Simulation summary

a shorted capacitor of polar (Pca21) Hf0.5Zr0.5O2 (001) between W(110) electrodes, 8 cation planes thick, ordered alloy, bcc W strained to fit the film, abrupt single-domain model, polarization counted from cubic fluorite, with Nb in place of all the outermost cations and 1/2 O added for each outermost cation at its top interface, polarized toward the top interface, planes counted from the interface that the polarization points away from
functional: r²SCAN+rVV10
remark: not checked against measurements
out-of-plane polar cation–anion displacement δ_z in cation plane 2: 0.28 Å
out-of-plane polar cation–anion displacement δ_z in cation plane 3: 0.29 Å
out-of-plane polar cation–anion displacement δ_z in cation plane 4: 0.29 Å
out-of-plane polar cation–anion displacement δ_z in cation plane 5: 0.29 Å
out-of-plane polar cation–anion displacement δ_z in cation plane 6: 0.30 Å
out-of-plane polar cation–anion displacement δ_z in cation plane 7: 0.30 Å

the reaction Ru(Me-amd)2(CO)2* → Ru(CH3NC(CH3)NCH2)(Me-amd)(CO)2* + H* on Al-terminated RuAl(100), Me-amd: N,N'-dimethylacetamidinate
functional: harmonic transition-state theory on optB88-vdW//rev-vdW-DF2
remark: the same calculation in rev-vdW-DF2 missed its lab check on barriers
log10 k_fwd (s⁻¹) at 200 °C: -3.7
log10 k_fwd (s⁻¹) at 300 °C: -0.8
log10 k_fwd (s⁻¹) at 400 °C: 1.3
log10 of the reverse rate constant in s⁻¹ at 300 °C, per site at unit coverages: -17.0
log10 of the fraction of gas-phase collisions with the surface that lead to reaction at 300 °C: -1.8

4H-SiC (space group P6₃mc) in which Ge replaces 2.78% of the C atoms (1.3×10²¹ cm⁻³), neutral impurity under periodic boundary conditions, cubic-like (k) site surrounded by 4 Si, site-symmetry group 3m, cell held at the undoped r2SCAN lattice, without spin-orbit coupling
functional: DFT (r2SCAN)
remark: not checked against measurements; another form is close in energy, and other methods may prefer it
shift with doping of the lowest-lying state of the split conduction band minimum (CBM): 0.001 eV
unfolding weight of the lowest-energy CBM sublevel: 84 %
shift with doping of the next-to-lowest level of the split conduction band minimum (CBM): 0.119 eV
CB-edge spectral weight in the 2nd-lowest split level: 13 %

the gas-phase protolysis WH2Cp2 + CH3OH → WH2(CH3O)Cp + CpH
functional: transition-state theory with Eckart tunneling on ωB97M-V//ωB97X-D3(BJ)
remark: this method missed its lab check on rates; part of the path wasn't followed, so the barrier may be higher
common logarithm of the limiting high-pressure reaction probability per collision at 100 °C: -26.5
common logarithm of the limiting high-pressure reaction probability per collision at 200 °C: -22.1
common logarithm of the limiting high-pressure reaction probability per collision at 300 °C: -19.2
common logarithm of the limiting high-pressure reaction probability per collision at 400 °C: -17.1

amorphous InGaZnO₄ quenched at 3 K/ps, nearest metal to an H on metal at an O vacancy holding two H (charge +2)
functional: HSE06 ΔSCF on r²SCAN geometries
remark: not checked against measurements; a learned potential made the glass; without the cell's charged background, about 0.2 eV higher per unit of positive charge; some sites include a lasting rearrangement of the glass
Ga 2p BE shift vs. the defect-free film's Ga mean (average of 5 Ga sites): 0.24 eV
minimum Ga 2p core-level binding-energy shift over 5 Ga sites (relative to the Ga mean in the defect-free film): -0.04 eV
Ga 2p BE shift vs. the defect-free film's Ga mean (highest of 5 sites occupied by Ga): 0.50 eV

corundum (Al₂O₃), Rh dopant on an Al site (RhAl), total magnetic moment 2 μB for q = +2 and 1 μB for q = +1
functional: DFT (r2SCAN)
remark: from an extrapolated curve; such values missed their lab check
ΔE_rel at q = +2, initial geometry q = +1: 0.71 eV
dimensionless Huang–Rhys coupling constant S for the defect relaxing in charge state +2 from its charge +1 geometry: 8.5

bare Cu(111) slab, reaction Ru(EtCp)2 → C14H17Ru* + H* (by C-H scission; Ru(EtCp)2 = bis(ethylcyclopentadienyl)ruthenium) at a full inhibitor layer of 1-octanethiol (bound by OctSH → C8H17S* + ½ H2; 6.1 per nm²), less one molecule per cell,, 10 Pa gas pressure, 1.48 nm² cell
functional: transition-state theory on rev-vdW-DF2//r²SCAN+rVV10
remark: not checked against measurements; a structure isn't fully relaxed; from a constrained structure, not a true saddle; with estimated vibrations
log10 of the first-order rate constant for reaction of the adsorbed species, in s⁻¹, at 250 °C: -24.8

BPSG oxide with atomic ratios B/Si = 3/14 and P/Si = 2/14 (simulation cell Si₂₈B₆P₄O₇₅), one HCl molecule, at one supercell's bottleneck, ringed by 7 Si, 2 B and 9 O atoms and centred 2.1 Å from the nearest atom of the empty host, with a closest H–O contact of 1.95 Å
functional: rev-vdW-DF2 on r²SCAN+rVV10 geometries
remark: not checked against measurements; the glass is a bond-switching model; for the intact gas, which may also react with the glass; the top is approximate, as no saddle converged
energy barrier for permeation from the gas phase to the highest saddle point on the most favourable path through the glass: 0.58 eV
diffusion barrier (highest point on the lowest-barrier path through the glass, relative to the lowest-energy site): 1.08 eV